Computed values

Calculations on the (100) surface of spinel CdAl2O4 in Fd-3m with r2SCAN meta-GGA yield a VBM depth below vacuum of 5.69 eV.
Calculations on Th4Ni2C5 in Pmmm with r2SCAN, from the Fermi surface yield a ⟨ωp⟩ of 3.28 eV.